[EAM (force field)] Co2AgCu in P4mm, (110) surface, 3.8 Å film: surface energy σ = 1.56 J/m^2